DFT results

DFT (r2SCAN) gives a sheet of Mo4ReS9Te in Cm (2 layers) (remark: doubtful) a work function of 4.00 eV.
DFT (r2SCAN) predicts that MgZn2Cd2HgTe6 in Cm has a hole conductivity effective mass (directional harmonic mean) of 0.272 mₑ and a formation energy referenced to the Cm phases of Mg3Cd2HgTe6 and Zn3Cd2HgTe6 of 4.405 meV per atom.
HISS predicts that the (001) AlCr4Te8 surface in F-43m (thickness t = 11.1 Å) has a theoretical bandgap energy of 0.00 eV.
DFT (LDA) predicts that the point defect Al_Ga in GaTeY2 in C2/c (sublattice concentration 1/10) (remark: doubtful: it includes the strain energy of another functional's geometry) has a substitutional energy of 0.50 eV.
optB88-vdW gives the (110) La2PdRu surface in Fm-3m (thickness t = 10.1 Å) an electronic density of states near the Fermi level (within about 0.2 eV) of 0.672 states/eV per atom.
CAM-B3LYP gives the point defect Nb_V in O7Si2SrV in P21/m (sublattice concentration 1/4) a largest local magnetic moment (spin contribution) of 0.790 μB.
HISS predicts that the (311) Si-I surface (6.6 Å slab, dangling bonds saturated with H) has an ionization potential of 5.96 eV.
rev-vdW-DF2 gives the point defect Ti_Si in Si2Ta in P3212 (sublattice concentration 1/18) an electronic density of states near the Fermi level (within about 0.4 eV) of 0.333 states/eV per atom.
r2SCAN-L gives the point defect Ga_Ca in PbCl2-type CaF2 (sublattice concentration 1/8) (remark: doubtful) a theoretical largest eigenvalue gap in the neighborhood of the Fermi level of 3.466 eV. In experiments on undoped CaF2 (Fm-3m), the band gap is 12.1 eV.
DFT-PBEsol gives the neutral point defect V_Al (next to 6 Al, 3 Cu and 3 Ni) in Al3CuNi in R3m (cell size N_atoms = 35) an electronic density of states near the Fermi level (within about 0.4 eV) of 0.399 states/eV per atom.
HISS predicts that AlMo6Pt in P-4m2 has an electronic density of states near the Fermi level (within about 0.4 eV) of 0.575 states/eV per atom.
DFT (r2SCAN) gives the point defect Cr_Nb in AlC2HfNb2 in P63/mmc (Cr doping level: 25%) a length of lattice vector a of 3.152 angstrom, a unit-cell parameter c of 18.97 angstrom, a mean distance between the dopant and its 3 nearest neighbours of 2.031 angstrom and a per-atom volume change ΔV/V_0 of -2.068 %.
DFT (LDA) predicts that the point defect Ta_Sn in CoSn2 in I4/mcm (sublattice concentration 1/16) has an electronic density of states near the Fermi level (within about 0.4 eV) of 0.574 states/eV per atom.
PET-OMAD-S+D3(BJ) (machine-learned potential) predicts that a sheet of Bi5SbS3Te6 in Cm (1 layer) has an enthalpy of formation of -0.14 eV/atom.
HSE12s predicts that CuMg6Pd2 in P-3m1 has a theoretical bandgap energy of 0.00 eV.
HISS gives the neutral point defect V_Ga (site 1 of 7) in Ga7InSe6Te2 in P1 (cell size N_atoms = 32) a theoretical largest eigenvalue gap in the neighborhood of the Fermi level of 0.976 eV and a theoretical HOMO-LUMO gap of 0.000 eV.